Within CCSD(T)//ωB97X-D3(BJ), gaseous VCl3(NMe2) (name: trichloro(dimethylamido)vanadium) (remark: not checked against measurements; a large triples correction; spin-contaminated) is found to have a vertical ionization potential of 8.46 eV and an EA_adiab of 2.77 eV.
gaseous VCl3(NiPr2) (name: trichloro(diisopropylamido)vanadium) was studied in PBE0-D3(BJ)//ωB97X-D3(BJ) (remark: not checked against measurements), where its vertical ionization potential equals 8.27 eV, its vertical electron affinity equals 2.26 eV, its EA_adiab equals 2.78 eV and its VDE (anion) equals 3.11 eV.
gaseous LaCp2(SiH3) (name: bis(cyclopentadienyl)(silyl)lanthanum) was studied in B2GP-PLYP-D3(BJ)//ωB97X-D3(BJ) (remark: not checked against measurements), where its vertical ionization potential equals 7.23 eV, its adiabatic IP (cation undergoes rearrangement) equals 6.66 eV, its vertical electron affinity equals 0.60 eV, its EA_adiab equals 0.75 eV and its VDE (anion) equals 0.73 eV.
gaseous SbCl2(OtBu) (name: (tert-butoxo)dichloroantimony) was studied in ωB97M-V//ωB97X-D3(BJ) (remark: not checked against measurements), where its vertical ionization potential equals 10.15 eV, its EA_adiab equals 1.56 eV and its VDE (anion) equals 3.25 eV.
Within ωB97M-V//ωB97X-D3(BJ), gaseous ScEt2(NH2) (name: amidodiethylscandium) (remark: not checked against measurements) is found to have a vertical ionization potential of 8.05 eV, an adiabatic IE of 7.28 eV, an EA_ad (rearranged anion structure) of 0.18 eV and a VDE (rearranged anion) of 0.52 eV.
gaseous Ge(dmae)2 (name: bis(2-dimethylaminoethoxo)germanium) was studied in r²SCAN-D4//ωB97X-D3(BJ) (remark: not checked against measurements), where its vertical ionization potential equals 6.82 eV and its adiabatic IE equals 6.27 eV.
Within r²SCAN-D4//ωB97X-D3(BJ), gaseous WCl5(NHtBu) (name: (tert-butylamido)pentachlorotungsten) (remark: not checked against measurements) is found to have a vertical ionization potential of 9.26 eV, a vertical electron affinity of 3.17 eV, an EA_adiab of 3.44 eV and a VDE (anion) of 3.55 eV.
Within CCSD(T)//ωB97X-D3(BJ), gaseous Zr(NH2)3(NMe2) (name: triamido(dimethylamido)zirconium) (remark: not checked against measurements) is found to have a vertical ionization potential of 8.14 eV and an adiabatic IE of 7.22 eV.
gaseous Ti(SiMe3)(OMe)3 (name: trimethoxo(trimethylsilyl)titanium) was studied in B2GP-PLYP-D3(BJ)//ωB97X-D3(BJ) (remark: not checked against measurements), where its vertical ionization potential equals 7.45 eV, its adiabatic IP (cation undergoes rearrangement) equals 5.44 eV, its EA_adiab equals 0.37 eV and its VDE (anion) equals 1.24 eV.